With HSE06, we obtain for BaPb5HfO8 (Immm, #71) (remark: doubtful: the cell and its end members may not have kept one structure) an energy of mixing from Ba6HfO8 and Pb6HfO8 in the Fm-3m structure of -4.548 meV/atom.

With r²SCAN, we obtain for Ba4Pb2HfO8 (I4/mmm, #139) (remark: doubtful: the cell and its end members may not have kept one structure) an energy of mixing from Ba6HfO8 and Pb6HfO8 in the Fm-3m structure of -17.14 meV/atom.